Simulation summary

Formula, Space group, Functional, Magnetic moment [μB/atom]
double perovskite La2ZnRhO6, -, r2SCAN, 0.1
tetragonal MnRu5Al4, "P4/mmm, No. 123", r2SCAN, 0.0
triclinic SrAg2RuCl8, "P-1, No. 2", r2SCAN+rVV10, 0.0
tetragonal Ca2MnIr3Si4, "P-4m2, No. 115", r2SCAN, 0.0
AlCrUO6, P-31c, r2SCAN+U, 0.3
monoclinic Cs2La2US6, "C2/m, No. 12", r2SCAN+rVV10, 0.0
Ti6CoIn2, P-62m, r2SCAN, 0.0
monoclinic Tl2LaCeSe4, "P2/m, No. 10", r2SCAN+rVV10, 0.1
hexagonal Tl5Pu3O12, "P-62m, No. 189", r2SCAN, 0.2
orthorhombic SrLa3Co2Ti2O12, "C222, No. 21", r2SCAN+U, 0.0
tetragonal Rb2NaNiF6, "I4/mmm, No. 139", r2SCAN+U, 0.1
Mn3GeCl8, R-3m, r2SCAN+U+rVV10, 0.0
orthorhombic Fe2RhIr3, "Cmcm, No. 63", r2SCAN, 0.0
tetragonal MnPtCu2, "I4/mmm, No. 139", r2SCAN, 1.1
tetragonal Mn2HfS4, "P4122, No. 91", r2SCAN, 0.0
orthorhombic CuFeIrS4, "Imma, No. 74", r2SCAN, 0.0